Simulation summary

compound & space group & method & result \\
\hline
Ge$_{9}$Si & Imm2, No. 44 & DFT-r2SCAN & crystallographic density D$_{x}$ 5.03 g/cm^3; energy above the convex hull of competing phases 3 meV/atom; crystal binding energy relative to isolated atoms 3.96 eV/atom \\
(100)-oriented lithiated spinel TiLiO$_{2}$ surface & - & DFT-r2SCAN & specific surface energy 0.91 J/m^2 \\